Simulation summary

Within transition-state theory on r2SCAN+rVV10, an isolated Rh adatom at the B-type step (triangular microfacet) on Ir(111) (remark: this method missed its lab check on barriers; the program warned about an electronic state; the prefactor is assumed, and may be tenfold off) is found to have a single-path rate of adatom descent at the step via atomic exchange at 25 °C of 0.074 s⁻¹, a single-path rate of adatom descent at the step via atomic exchange at 100 °C of 37 s⁻¹, a single-path rate of adatom descent at the step via atomic exchange at 250 °C of 45000 s⁻¹ and a single-path rate of adatom descent at the step via atomic exchange at 400 °C of 2.3e+06 s⁻¹.